Calculated properties

NaMo2(PO4)3 (C2); r²SCAN+U shifted to the HSE06 gap; long-wavelength index of refraction: 1.85; ε_inf: 3.42; n(589 nm): 1.95; birefringence in the long-wavelength limit: 0.078; birefringence value (Δn) at λ = 589 nm: 0.294; photon energy hν at the 1 per micron onset of direct absorption: 1.95 eV
B2 Co1 Li3 O6 (P-1); r²SCAN+U shifted to the HSE06 gap; long-wavelength index of refraction: 1.76; ε_inf: 3.11; n(589 nm): 1.83; birefringence in the long-wavelength limit: 0.202; birefringence value (Δn) at λ = 589 nm: 0.246; Abbe number V_d: 13
Li4ScSbO6 (C2); r²SCAN shifted to the HSE06 gap; long-wavelength index of refraction: 1.83; ε_inf: 3.34; n(589 nm): 1.85; birefringence in the long-wavelength limit: 0.047; birefringence value (Δn) at λ = 589 nm: 0.051; Abbe number V_d: 46
MnF5 (Pbcm); r²SCAN+U+rVV10 shifted to the HSE06 gap; long-wavelength index of refraction: 1.91; ε_inf: 3.64; n(589 nm): 2.11; birefringence in the long-wavelength limit: 0.186; birefringence value (Δn) at λ = 589 nm: 0.239; photon energy hν at the 1 per micron onset of direct absorption: 2.28 eV